Within PET-OMat-S (machine-learned potential), the (10-10) surface of Nb2Ni3Si (P63/mmc) (12.5 Å film) is found to have an E_surf of 2.32 J m-2.
Within r2SCAN meta-GGA, ordered Zr0.75Ti0.25O2(010) (#65) (10.2 Å film) is found to have an E_surf of 1.11 J m-2.
Within HSE06 hybrid DFT, BaPdO3(110) (#12) (9.7 Å film) is found to have an E_surf of 0.45 J m-2.
PdIn2(010) (#70) (9.8 Å film) was studied in BEEF-vdW (remark: doubtful: it includes the strain energy of another functional's geometry), where its E_surf equals 0.69 J m-2.
Within DFT (PBEsol), Sr6Pt2Pd(11-20) (#162) (11.0 Å film) is found to have an E_surf of 0.66 J m-2.
Within r2SCAN meta-GGA, TaRh6Pt5(010) (#65) (5.8 Å film) is found to have an E_surf of 2.20 J m-2.
The (110) surface of RuPtNi2Al2 (P4mm) (7.9 Å film) was studied in HSE06 hybrid DFT (remark: doubtful: it includes the strain energy of another functional's geometry), where its E_surf equals 1.87 J m-2.
TiGeO4(110) (#12) (10.5 Å film) was studied in HSE06 hybrid DFT, where its E_surf equals 0.65 J m-2.
Within HSE06 hybrid DFT, ScAu4(001) (#87) (4.0 Å film) (remark: doubtful: it includes the strain energy of another functional's geometry) is found to have an E_surf of 1.32 J m-2.
Within DFT-LDA, CoPS(010) (#31) (4.4 Å film) (remark: doubtful: it includes the strain energy of another functional's geometry) is found to have an E_surf of 1.98 J m-2.
Mg2Y3Au2AgIn(110) (#38) (5.8 Å film) was studied in r2SCAN+D3(BJ)-ATM+SOC (remark: doubtful: it includes the strain energy of another functional's geometry), where its E_surf equals 1.39 J m-2.
Within EAM (force field), Ta8Au(110) (#139) (20.4 Å film) is found to have an E_surf of 2.13 J m-2.
Within PET-OMat-S (machine-learned potential), the (100) surface of Sr4Sb2N (I4/mmm) (5.0 Å film) is found to have an E_surf of 0.52 J m-2.
Within r2SCAN meta-GGA, CaLa2Ag6(10-10) (#191) (21.4 Å film) is found to have an E_surf of 0.98 J m-2.
Ti4Ir3(010) (#2) (11.5 Å film) was studied in r2SCAN meta-GGA, where its E_surf equals 2.05 J m-2.
Within optPBE-vdW, TiPd2In(10-10) (#194) (3.8 Å film) (remark: doubtful: it includes the strain energy of another functional's geometry) is found to have an E_surf of 1.58 J m-2.
Within HSE06 hybrid DFT, the (100) surface of Ca6Zn5Sn (Immm) (7.7 Å film) (remark: doubtful: it includes the strain energy of another functional's geometry) is found to have an E_surf of 0.69 J m-2.
Within GAM, KCuO2(100) (#63) (11.2 Å film) (remark: doubtful: it includes the strain energy of another functional's geometry) is found to have an E_surf of 0.28 J m-2.
ScInZnSe3(110) (#63) (3.7 Å film) was studied in optPBE-vdW (remark: doubtful: it includes the strain energy of another functional's geometry), where its E_surf equals 0.60 J m-2.
BaAg2SiSe2Te2(100) (#5) (11.0 Å film) was studied in HSE06 hybrid DFT, where its E_surf equals 0.17 J m-2.
MnPd2In(110) (#225) (4.5 Å film) was studied in AM05 (remark: doubtful: it includes the strain energy of another functional's geometry), where its E_surf equals 1.41 J m-2.
TlAt(001) (#225) (14.0 Å film) was studied in PBEsol+SOC, where its E_surf equals 0.10 J m-2.
Ag4In5(100) (#12) (15.0 Å film) was studied in PET-OMat-S (machine-learned potential), where its E_surf equals 0.51 J m-2.
Within HSE03, ZrRh3Zn2(10-10) (#164) (11.3 Å film) (remark: doubtful: it includes the strain energy of another functional's geometry) is found to have an E_surf of 2.12 J m-2.